Simulation summary

rutile titanium(IV) oxide, Ga_{Ti} center, charge 0, spin 1/2, about C1 symmetry, nucleus: Ti with 6 O at 1.84 to 2.14 Å, 2.14 Å from the atom with the most spin by PBEsol on HSE06 geometries → A_iso(⁴⁷Ti) 1.77 MHz, titanium-47 axial hyperfine parameter b, defined by A∥ = a + 2b -0.16 MHz, nuclear quadrupole coupling constant CQ of ⁴⁷Ti -8.98 MHz, net spin within the atom's Voronoi cell -0.019 electrons